the gas-phase reaction ReF5 → ReF4 + F
functional: CCSD(T)//PBE0-D3(BJ)
bond-breaking enthalpy at 298 K: 379.4 kJ/mol

gas-phase reaction CoCl2(tmeda) → CoCl(tmeda) + Cl, tmeda: tetramethylethylenediamine
functional: ωB97M-V//PBE0-D3(BJ)
bond-breaking enthalpy at 298 K: 418.0 kJ/mol
Gibbs free energy change of the reaction at 298 K and 1 bar: 376 kJ/mol
Gibbs free energy change of the reaction at 500 K and 1 bar: 348 kJ/mol
Gibbs free energy change of the reaction at 700 K and 1 bar: 319 kJ/mol

the gas-phase reaction Ga(SiCl3)Cl2 → GaCl2 + SiCl3
functional: ωB97M(2)//PBE0-D3(BJ)
remark: not checked against measurements
bond-breaking enthalpy at 298 K: 281.8 kJ/mol

the gas-phase reaction PI2 → PI + I
functional: PBE0-D3(BJ)
bond-breaking enthalpy at 298 K: 204.1 kJ/mol
ΔS(298 K, 1 bar) for the reaction: 111 J/(mol K)

the gas-phase reaction AuMe3(OH2) → AuMe3 + H2O
functional: ωB97M-V//PBE0-D3(BJ)
remark: this method missed its lab check
bond-breaking enthalpy at 298 K: 65.1 kJ/mol
Gibbs free energy change of the reaction at 298 K and 1 bar: 24 kJ/mol
Gibbs free energy change of the reaction at 500 K and 1 bar: -4 kJ/mol
Gibbs free energy change of the reaction at 700 K and 1 bar: -30 kJ/mol

gas-phase reaction P(CF3)Cl2 → PCl2 + CF3
functional: CCSD(T)//PBE0-D3(BJ)
bond-breaking enthalpy at 298 K: 266.2 kJ/mol

gas-phase reaction GaH2(OSiMe3) → GaH2 + OSiMe3
functional: ωB97M-V//PBE0-D3(BJ)
remark: not checked against measurements
bond-breaking enthalpy at 298 K: 459.5 kJ/mol
Gibbs free energy change of the reaction at 298 K and 1 bar: 411 kJ/mol
Gibbs free energy change of the reaction at 500 K and 1 bar: 377 kJ/mol
Gibbs free energy change of the reaction at 700 K and 1 bar: 343 kJ/mol

gas-phase reaction SnF3 → SnF2 + F
functional: ωB97M(2)//PBE0-D3(BJ)
bond-breaking enthalpy at 298 K: 250.4 kJ/mol

gas-phase reaction Si(NEt2)4 → Si(NEt2)3 + NEt2
functional: r2SCAN-D4//PBE0-D3(BJ)
remark: not checked against measurements
bond-breaking enthalpy at 298 K: 367.7 kJ/mol

the gas-phase reaction GeMe3(nBu) → GeMe3 + nBu
functional: CCSD(T)//PBE0-D3(BJ)
bond-breaking enthalpy at 298 K: 330.0 kJ/mol

gas-phase reaction WCl5(NH3) → WCl5 + NH3
functional: r2SCAN-D4//PBE0-D3(BJ)
remark: this method missed its lab check; spin-orbit coupling is treated only roughly
bond-breaking enthalpy at 298 K: 112.1 kJ/mol

gas-phase reaction NI → N + I
functional: ωB97M-V//PBE0-D3(BJ)
remark: not checked against measurements
bond-breaking enthalpy at 298 K: 152.1 kJ/mol
Gibbs free energy change of the reaction at 298 K and 1 bar: 125 kJ/mol
Gibbs free energy change of the reaction at 500 K and 1 bar: 106 kJ/mol
Gibbs free energy change of the reaction at 700 K and 1 bar: 87 kJ/mol

gas-phase reaction TiF3Cl → TiF3 + Cl
functional: PBE0-D3(BJ)
bond-breaking enthalpy at 298 K: 391.6 kJ/mol
ΔS(298 K, 1 bar) for the reaction: 137 J/(mol K)

gas-phase reaction TaCl4I → TaCl4 + I
functional: ωB97M-V//PBE0-D3(BJ)
remark: unsure, as CCSD(T) disagrees
bond-breaking enthalpy at 298 K: 179.8 kJ/mol
Gibbs free energy change of the reaction at 298 K and 1 bar: 139 kJ/mol
Gibbs free energy change of the reaction at 500 K and 1 bar: 111 kJ/mol
Gibbs free energy change of the reaction at 700 K and 1 bar: 83 kJ/mol

the gas-phase reaction ZnMe2(C2H4) → ZnMe2 + C2H4
functional: ωB97M(2)//PBE0-D3(BJ)
remark: not checked against measurements; a ligand is only loosely held
bond-breaking enthalpy at 298 K: 7.3 kJ/mol

the gas-phase reaction ZnH(SiMe3) → ZnH + SiMe3
functional: ωB97M-V//PBE0-D3(BJ)
bond-breaking enthalpy at 298 K: 285.7 kJ/mol
Gibbs free energy change of the reaction at 298 K and 1 bar: 240 kJ/mol
Gibbs free energy change of the reaction at 500 K and 1 bar: 208 kJ/mol
Gibbs free energy change of the reaction at 700 K and 1 bar: 178 kJ/mol

the gas-phase reaction BCl2(NiPr2) → BCl2 + NiPr2
functional: PBE0-D3(BJ)
remark: not checked against measurements
bond-breaking enthalpy at 298 K: 490.3 kJ/mol
ΔS(298 K, 1 bar) for the reaction: 206 J/(mol K)

gas-phase reaction SiCl(NMe2)3 → SiCl(NMe2)2 + NMe2
functional: ωB97M(2)//PBE0-D3(BJ)
remark: not checked against measurements
bond-breaking enthalpy at 298 K: 417.9 kJ/mol

the gas-phase reaction GaH2(SiMe3) → GaH2 + SiMe3
functional: r2SCAN-D4//PBE0-D3(BJ)
remark: not checked against measurements
bond-breaking enthalpy at 298 K: 267.6 kJ/mol

gas-phase reaction ZnCl(SH) → ZnCl + SH
functional: PBE0-D3(BJ)
remark: not checked against measurements
bond-breaking enthalpy at 298 K: 342.0 kJ/mol
ΔS(298 K, 1 bar) for the reaction: 136 J/(mol K)

gas-phase reaction PH2(OMe) → PH2 + OMe
functional: ωB97M(2)//PBE0-D3(BJ)
remark: not checked against measurements
bond-breaking enthalpy at 298 K: 335.8 kJ/mol

the gas-phase reaction SnH2(NMe2)2 → SnH2(NMe2) + NMe2
functional: r2SCAN-D4//PBE0-D3(BJ)
remark: not checked against measurements
bond-breaking enthalpy at 298 K: 205.2 kJ/mol

gas-phase reaction PPhCl2 → PCl2 + Ph
functional: ωB97M(2)//PBE0-D3(BJ)
remark: not checked against measurements
bond-breaking enthalpy at 298 K: 343.7 kJ/mol

the gas-phase reaction Li(Me-amd) → Li + Me-amd, Me-amd: N,N'-dimethylacetamidinato
functional: r2SCAN-D4//PBE0-D3(BJ)
remark: not checked against measurements
bond-breaking enthalpy at 298 K: 345.8 kJ/mol